Calculated properties

oxygen vacancy (V_O) close to the interface of indium-terminated InAs(001) with Al2O3, 4.5 Å into the amorphous Al2O3 from interface 2, the lower cation-terminated (001) face of InAs against Al2O3, at a site bonded to 3 Al
functional: TASK
remark: one site in one model; a metastable level in HSE06; the same calculation in HSE06 missed its lab check
+1/0 CTL relative to the InAs VBM: 0.46 eV

clean β-Ga2O3(010) surface, surface Ga atom (bonded to 3 O, and to As of the adsorbate; level with the adsorbate-free surface's top heavy atom; one of 2 alike) beside reacted AsH3 (split into AsH2 (on Ga) and H (on O)), adsorption density 0.73 nm⁻²
functional: HSE06 ΔSCF on r2SCAN+rVV10 geometries
remark: its lab check passed, but had no case like this; the surface is metastable, as it has a lower form; other products may be lower
Ga 2p3/2 CLS relative to the substrate component: -0.29 eV

zinc-blende InP (space group F-43m), Pt on In's site, net spin 2 μB at charge +1 and 3 μB at charge 0
functional: DD-r2SCAN + one-dimensional multiphonon theory with HSE06 coupling
remark: the spin is unsure; from an extrapolated curve; such values missed their lab check badly, and real capture can be far faster
direct non-radiative multiphonon capture cross-section for holes at 300 K, defect initially in charge state 0: 1.8e-15 cm²

Ir(CO)3 + F channel of gas-phase IrF(CO)3 dissociation
functional: CCSD(T)//ωB97X-D3(BJ)
remark: not checked against measurements
bond cleavage energy at 0 K: 4.73 eV

amorphous-phase TiO2, one triplet O2 molecule, at the top of the barrier in one periodic cell's bottleneck, closest contact 2.16 Å between O of the gas and Ti of the glass, opening centred 1.35 Å from the nearest atom of the undisturbed structure
functional: r2SCAN+rVV10
remark: a learned potential made the glass; bonds of the glass change; the search can miss sites where the gas takes an electron or reacts; what the saddle joins is unconfirmed; the gas is partly an ion, which semilocal DFT favours; some of the gas's spin passes to the glass; the barrier is only a lower bound for its path; a lower path may be missing; the top is approximate, as no saddle converged
net charge of the molecule from Bader analysis: -0.49 e
fraction of the gas-phase spin moment remaining localized on the molecule: 0.69
guest molecule bond length: 1.310 angstrom
maximum displacement magnitude among the glass matrix atoms: 1.24 angstrom
distortion energy of the glass matrix: 2.48 eV

the reaction SiH3CH3* → SiH2CH3* + H* on Si-terminated MnP-type RhSi(011) (axes b < a < c) precovered with 20.2 Rh per nm², 1.58 nm² cell
functional: optB88-vdW//rev-vdW-DF2
remark: not checked against measurements; it may split as it lands
reaction energy at infinite separation of the adsorbed species: -1.96 eV

surface reaction CH3CH2CH2CH_ads → CH3CH2CH2C_ads + H_ads on single-crystal Pt(111)
functional: RPBE//rev-vdW-DF2
remark: not checked against measurements
reaction energy at infinite separation of the adsorbed species: -0.68 eV

corundum (alumina), substitutional Zn on the Al site neighboring substitutional N on the O site, lowest formation energy configuration for each q
functional: HSE06 hybrid DFT
remark: the pair may not be bound; its two charges lie on unlike sites or axes; not checked against measurements
(−1/−2) CTL above the VBM: 3.77 eV
shift per unit pressure of the (-1/-2) defect level measured from the valence band edge, ET − EV: 15 meV/GPa
pressure coefficient of the (-1/-2) transition level relative to the conduction band, as depth below the CBM: 36 meV/GPa

the gas-phase protolysis Sn(CH3)3(NH2) + NH3 → Sn(CH3)2(NH2)2 + CH4
functional: transition-state theory with Eckart tunneling on PBE0-D3(BJ)//ωB97X-D3(BJ)
remark: the same calculation in ωB97M-V missed its lab check on rates
base-10 logarithm of the limiting high-pressure rate constant k∞ in cm³ molecule⁻¹ s⁻¹ at 100 °C: -34.8
base-10 logarithm of the limiting high-pressure rate constant k∞ in cm³ molecule⁻¹ s⁻¹ at 200 °C: -30.4
base-10 logarithm of the limiting high-pressure rate constant k∞ in cm³ molecule⁻¹ s⁻¹ at 300 °C: -27.4
base-10 logarithm of the limiting high-pressure rate constant k∞ in cm³ molecule⁻¹ s⁻¹ at 400 °C: -25.3

Ta substituting for Ti at the (131) twin boundary in C54 TiSi2, one solute atom per 0.73 nm², with a the shortest axis and c the longest
functional: DFT (PBEsol)
remark: not checked against measurements
lowest segregation energy, referenced to a substitutional site in bulk TiSi2 (negative values favour segregation): 0.07 eV

dissociation of adsorbed CH3CH2I into C2H5* and I* on Ru(0001) bearing 1.3 2,3-dimethyl-1,3-butadiene per nm², 1.59 nm² cell, dmbd: 2,3-dimethylbutadiene
functional: RPBE//rev-vdW-DF2
remark: not checked against measurements
reaction energy at infinite separation of the adsorbed species: -1.15 eV

monoclinic HfO2 (space group P21/c) in which lanthanum substitutes for 6.25% of the cations, filling one by one consecutive cation layers normal to b of the polar phase, and 1.56% of the oxygen sites are left empty to compensate, Hf30La2O63 supercell, zero stress
functional: HSE06 hybrid DFT
εr^S (static, mean): 17.9
lowest principal low-frequency permittivity at constant strain, electronic plus ionic: 15.4
middle principal static relative permittivity at fixed strain: 18.7
highest principal component of the static clamped-strain permittivity: 19.7

monoclinic hafnium oxide, interstitial F neighboring substitutional Y on the Hf site, charge -2, atom: F with 2 Hf at 2.18 to 2.26 Å, 7 O at 2.32 to 2.78 Å and 1 Y at 2.43 Å, part of the defect
functional: HSE06 ΔSCF on r2SCAN geometries
remark: such values missed their lab check, which had only other elements
F 1s core-level shift with respect to F_O in the +1 charge state: -2.32 eV

a-GaZnO (Ga:Zn = 2:1), O atom (bonded to 2 Ga and 1 Zn at 1.85 to 1.98 Å), pristine structure from quench run 8
functional: r2SCAN with semicore states
remark: such values missed their lab check; a learned potential made the glass
¹⁷O C_Q: 4.18 MHz

GaAl3P4 (space group P-43m), Pt on Al's site, an ordered alloy
functional: G₀W₀@r2SCAN + r2SCAN relaxation energies
remark: spin-orbit coupling matters here, and is left out; less sure for a partly filled d or f shell; not converged with the cell's size; not checked against measurements
(+1/0) CTL above the VBM: 0.77 eV

initially bare Si(100), with buckled dimers (p(2×2)), then modified (added Cl: 10.2 per nm²), recoil ejection of Cl from the surface, kick along the outward normal to the Cl atom, which has 1 Cl-Si bond to the surface and is outermost, 1.18 nm² cell at 0 K
functional: r2SCAN+rVV10 on r2SCAN geometries
remark: the same calculation in r2SCAN missed its lab check on differences between elements' cohesive energies
unrelaxed removal energy of neutral Cl (all atoms fixed): 4.43 eV